Computed values

Within HSE03, BaCoTaO5 [C2/c, no. 15] is found to have a net magnetic moment μ of 0.50 μB per atom.

Within HSE06+D3, ZrSnS3Se [Cm, no. 8] is found to have a calculated direct gap Eg,dir of 1.521 eV.

Within r2SCAN+D3(BJ), Ag3AuSn2Ti2Te8 [C2, no. 5] is found to have a ΔH_mix relative to Ag2SnTiTe4 (Fmm2) and Au2SnTiTe4 (Fmm2) of 0.515 meV atom⁻¹.

Within LDA, Zn4As5P3 [P1, no. 1] is found to have a calculated energy gap of 1.16 eV.

The (10-10) surface of Nb2RuCo3 [P63/mmc] (8.2 Å film) was studied in PBEsol, where its DOS within ~0.2 eV of EF equals 1.328 states/eV per atom and its highest spin magnetic moment among all atomic sites equals 0.316 μB.

A (100) slab of Ag2AuVS4 [I-42m, no. 121] (slab thickness = 13.8 Å) was studied in HSE06, where its E_vac − E_CBM equals 5.57 eV.

Within r2SCAN, a neutral cobalt-site vacancy in MgZrCo [Cmcm, no. 63] (supercell size: 36 atoms, reference: pure elements) (remark: doubtful: it includes the strain energy of another functional's geometry) is found to have a formation enthalpy of 0.95 eV.

δ′-Ti2N [I4_1/amd, no. 141] was studied in r2SCAN, where its DOS within ~0.2 eV of EF equals 0.417 states/eV per atom.

Within r2SCAN, In substituting for Ag in AgGaTe2 [I-42d] (1 in 8) is found to have a calculated largest energy gap near the Fermi level of 0.291 eV and a calculated highest occupied to lowest unoccupied eigenvalue gap of 0.000 eV. In experiments on undoped AgGaTe2 (chalcopyrite, I-42d), the band gap is 1.32 eV (direct).

Within BEEF-vdW, an ultrathin sheet of Hf2ZrV2Se10 [C2/m, no. 12] (1 ML) is found to have a DOS within ~0.2 eV of EF of 0.471 states/eV per atom, a spin polarization near EF of 79.81 % and a highest spin magnetic moment among all atomic sites of 1.283 μB.

Neutral oxygen in an interstitial position in ScIn2Ga2N5 [R3m, no. 160] (supercell size: 30 atoms, reference: pure elements) was studied in r2SCAN+rVV10, where its formation enthalpy equals 0.17 eV.

A neutral gold antisite on the scandium site (next to 4 Au, 4 Pt and 6 Sc) in Sc4PtAu3 [Pmmm, no. 47] (32 atoms per supercell) was studied in HSE06, where its DOS within ~0.4 eV of EF equals 0.473 states/eV per atom.

A neutral Co-on-Hf antisite in HfCoSn [P-62c] (36-atom cell, from the pure elements) was studied in SevenNet-0 (machine-learned potential), where its formation enthalpy equals 2.08 eV.

Within r2SCAN+SOC, a neutral tin antisite on the tantalum site (site 1 of 2) in Ta3Sn [P4/mmm, no. 123] (32 atoms per supercell) is found to have a DOS within ~0.4 eV of EF of 0.598 states/eV per atom.

A thallium atom occupying a tin lattice site in SnGe3Te4 [R3m, no. 160] (1 out of 4) was studied in HSE06, where its calculated largest energy gap near the Fermi level equals 0.212 eV and its calculated highest occupied to lowest unoccupied eigenvalue gap equals 0.000 eV.

Within r2SCAN-L, a neutral rhodium antisite on the germanium site in RhPtGe [F-43m, no. 216] (supercell size: 24 atoms, reference: pure elements) (remark: doubtful: it includes the strain energy of another functional's geometry) is found to have a formation enthalpy of 3.39 eV.

Ga4Bi3Sb [P-43m, no. 215] was studied in PBEsol, where its DOS within ~0.4 eV of EF equals 0.098 states/eV per atom and its ΔH_mix relative to GaSb (F-43m) and GaBi (F-43m) equals 4.884 meV atom⁻¹.

Hf3ZrCr2Mn6 [R3m] was studied in PBEsol+DMFT, where its max. long-lived d moment (PM state) equals 0.703 μB, its largest unscreened (instantaneous) d-shell local moment equals 2.139 μB and its QP mass enhancement equals 1.657.

MgHgS2 [Cm, no. 8] was studied in PET-OMAD-S (machine-learned potential), where its VRH shear modulus G equals 20.26 GPa, its E_VRH equals 53.96 GPa, its Poisson's ratio (Voigt–Reuss–Hill average) equals 0.332, its longitudinal sound velocity vl (polycrystalline) equals 3.804 km/s, its S-wave velocity of the polycrystalline material equals 1.909 km/s and its θD from elastic constants equals 229.0 K.

Mo3Se2S2Te2 [Cm, no. 8] was studied in HSE06 (remark: doubtful: it includes the strain energy of another functional's geometry), where its ΔH_mix relative to Mo3S4Te2 (Cm) and Mo3Se4Te2 (Cm) equals 8.105 meV atom⁻¹.

In substituting for Mn in L12 MnNi3 [Pm-3m] (1 in 8) was studied in TM, where its DOS within ~0.4 eV of EF equals 0.899 states/eV per atom, its spin polarization near EF equals -2.49 %, its total magnetization of the cell equals 37.5 μB and its highest spin magnetic moment among all atomic sites equals 3.387 μB.

Within HSE06, a neutral zirconium-site vacancy (site 4 of 4) in Zr4VC2N3 [Imm2, no. 44] (supercell size: 30 atoms, reference: pure elements) (remark: doubtful: it includes the strain energy of another functional's geometry) is found to have a formation enthalpy of 3.44 eV.

Within HSE06, a (11-20) slab of Ti2InN (thickness ≈ 9 Å, indices referred to the ordered cell) is found to have a DOS within ~0.2 eV of EF of 0.368 states/eV per atom.

Within HSE06, a (100) slab of Li2AgAsS4 [I-42m, no. 121] (slab thickness = 5.5 Å) is found to have an ionization energy of 6.63 eV.

Within r2SCAN, a silver atom occupying a copper lattice site (6-fold site) in η-Ti3Cu3O (1 out of 12) is found to have an energy of substitution of 0.70 eV.

Within r2SCAN, a (100) slab of Ti3GaN [P4/mbm, no. 127] (slab thickness = 5.7 Å) is found to have a DOS within ~0.2 eV of EF of 1.025 states/eV per atom.

PdAu3 [P6_3/mmc, no. 194] was studied in HSE06, where its DOS within ~0.2 eV of EF equals 0.242 states/eV per atom.

Within MS-B86bl, the (11-20) surface of NaLiZnTe2 [P3m1] (11.0 Å film) (remark: doubtful: it includes the strain energy of another functional's geometry) is found to have an E_surf of 0.18 J/m^2.

An ultrathin sheet of AgCoCl3 [Cmc2_1, no. 36] (2-layer stack) was studied in HSE06+D3 (remark: not the ground state), where its energy of cleavage equals 0.16 J/m^2.

Within HSE06, a (001) slab of Rh5Pt4 [I4/mmm, no. 139] (slab thickness = 7.7 Å) is found to have a calculated energy gap of 0.00 eV.

LaYO3 [P6/mmm, no. 191] was studied in r2SCAN, where its lattice parameter a equals 6.125 Å and its lattice parameter c equals 6.340 Å.

A (100) slab of SrVCoP2 [I-4m2, no. 119] (slab thickness = 3.8 Å) was studied in PBEsol+DMFT, where its max. long-lived d moment (PM state) equals 1.590 μB and its largest unscreened (instantaneous) d-shell local moment equals 2.314 μB.